Calculated properties

1. lattice diffusion of O in Mo: r2SCAN+rVV10 (remark: the same calculation in r2SCAN missed its lab check; the path in the bulk is nearly flat, and its top is unsure) diffusion activation energy Q, including any defect formation 0.01 eV
2. Cl diffusion along the coincident-site Cu(111)/Si₃N₄(0001) heterointerface (β-Si₃N₄), 9:1 coincidence cell, rotation angle 0°, Si₃N₄ strained by -0.3% and -0.3%: PBEsol (remark: the same calculation in r2SCAN missed its lab check; an idealized interface) [-101] diffusion activation energy, migration plus any defect formation 1.55 eV, [1-21] diffusion activation energy, migration plus any defect formation 1.55 eV
3. lattice diffusion of N in Ir: RPBE+D4 (remark: the same calculation in r2SCAN missed its lab check) diffusion activation energy Q, including any defect formation 2.11 eV
4. Ca diffusion along the Σ11 (113)[1-10] symmetric tilt grain boundary in fcc Rh: r2SCAN (remark: this method missed its lab check) [1-10] diffusion activation energy, migration plus any defect formation 2.59 eV, [33-2] diffusion activation energy, migration plus any defect formation 3.10 eV, minimum activation energy over directions, referenced to bulk diffusion -0.57 eV, Ea,gb(min) − Ea,bulk + ΔE_seg -1.23 eV
5. germanium interfacial diffusion at the coincidence-lattice interface of Rh(111) against Al-terminated Al₂O₃(0001) in its α phase, 3:1 coincidence cell, rotation angle 30°, Al₂O₃ strained by -2.2% and -2.2%: PBEsol (remark: the same calculation in r2SCAN missed its lab check; an idealized interface; the cell's two interfaces act on each other across the thin layer) [-101] diffusion activation energy, migration plus any defect formation 2.18 eV, [1-21] diffusion activation energy, migration plus any defect formation 2.18 eV, minimum activation energy over directions, referenced to bulk diffusion -1.27 eV, Ea,gb(min) − Ea,bulk + ΔE_seg -1.58 eV
6. Mg diffusion along the Rh(111)/N-terminated TiN(111) coincidence interface, 16:13 coincidence cell, rotation angle 13.9°, TiN strained by -0.4% and -0.4%: r2SCAN (remark: this method missed its lab check; an idealized interface) [-101] diffusion activation energy, migration plus any defect formation 2.34 eV, [1-21] diffusion activation energy, migration plus any defect formation 2.34 eV, minimum activation energy over directions, referenced to bulk diffusion -1.25 eV, Ea,gb(min) − Ea,bulk + ΔE_seg -2.38 eV
7. Zn diffusion along the coincidence interface of Cu(111) with bcc Ta(110), 14:10 lattice match, 10.2° rotation, strains of 3.1% and -2.7% in Ta: r2SCAN (remark: this method missed its lab check; an idealized interface) [-101] diffusion activation energy, migration plus any defect formation 1.66 eV, [1-21] diffusion activation energy, migration plus any defect formation 1.66 eV, minimum activation energy over directions, referenced to bulk diffusion -0.24 eV, Ea,gb(min) − Ea,bulk + ΔE_seg -0.31 eV
8. C diffusion along the Σ11 (113)[1-10] symmetric tilt grain boundary in fcc Au: PBEsol (remark: the same calculation in r2SCAN missed its lab check) [1-10] diffusion activation energy, migration plus any defect formation 0.73 eV, [33-2] diffusion activation energy, migration plus any defect formation 0.88 eV, minimum activation energy over directions, referenced to bulk diffusion 0.22 eV, Ea,gb(min) − Ea,bulk + ΔE_seg -0.50 eV
9. diffusion of Si along a Σ9 (114)[1-10] symmetrical tilt grain boundary in body-centred cubic W: PBEsol (remark: the same calculation in r2SCAN missed its lab check) [1-10] diffusion activation energy, migration plus any defect formation 2.07 eV
10. Zn diffusion in bulk hcp Ru: r2SCAN (remark: this method missed its lab check) diffusion activation energy Q, including any defect formation 4.71 eV
11. S diffusion along the coherent interface of Cu(111) with two sheets of h-BN, 1:1 coincidence cell, rotation angle 0°, BN strained by 0.7% and 0.7%: RPBE+D4 (remark: the same calculation in r2SCAN missed its lab check; an idealized interface) [-101] diffusion activation energy, migration plus any defect formation 1.41 eV, [1-21] diffusion activation energy, migration plus any defect formation 1.41 eV, minimum activation energy over directions, referenced to bulk diffusion -0.65 eV, Ea,gb(min) − Ea,bulk + ΔE_seg -2.13 eV
12. Co diffusion along the Σ13 (320)[001] symmetric tilt grain boundary in fcc Cu: RPBE (remark: the same calculation in r2SCAN missed its lab check; may depend on the cell's width) [2-30] diffusion activation energy, migration plus any defect formation 0.80 eV, minimum activation energy over directions, referenced to bulk diffusion -1.20 eV, Ea,gb(min) − Ea,bulk + ΔE_seg -1.15 eV
13. B diffusion along the coincidence interface of Rh(111) with Ti(0001), 16:13 lattice match, 13.9° rotation, strains of 1.6% and 1.6% in Ti: PBEsol (remark: the same calculation in r2SCAN missed its lab check; an idealized interface; metastable, as the host can rebuild around the defect) [-101] diffusion activation energy, migration plus any defect formation 1.53 eV, [1-21] diffusion activation energy, migration plus any defect formation 1.53 eV, minimum activation energy over directions, referenced to bulk diffusion -0.77 eV, Ea,gb(min) − Ea,bulk + ΔE_seg -1.08 eV
14. O diffusion along the coincidence interface of Mo(110) with N-terminated WC-type TaN(0001), 15:14 coincidence cell, rotation angle 0.4°, TaN strained by 1.4% and -0.7%: PBEsol (remark: the same calculation in r2SCAN missed its lab check; an idealized interface; metastable, as the host can rebuild around the defect) [-111] diffusion activation energy, migration plus any defect formation 2.09 eV, [1-12] diffusion activation energy, migration plus any defect formation 1.93 eV
15. sulfur diffusion along the CSL heterointerface of Ru(0001) and Ti-terminated TiN(111), 16:13 coincidence cell, rotation angle 13.9°, TiN strained by 0.3% and 0.3%: PBEsol (remark: the same calculation in r2SCAN missed its lab check; an idealized interface) [2-1-10] diffusion activation energy, migration plus any defect formation 2.93 eV, [01-10] diffusion activation energy, migration plus any defect formation 2.93 eV, minimum activation energy over directions, referenced to bulk diffusion -0.30 eV, Ea,gb(min) − Ea,bulk + ΔE_seg -2.18 eV
16. Si diffusion along the Al(111)/Ti-terminated TiN(111) coincidence interface, 13:12 coincidence cell, rotation angle 16.1°, TiN strained by -1.7% and -1.7%: RPBE (remark: the same calculation in r2SCAN missed its lab check; an idealized interface) [-101] diffusion activation energy, migration plus any defect formation 1.32 eV, [1-21] diffusion activation energy, migration plus any defect formation 1.32 eV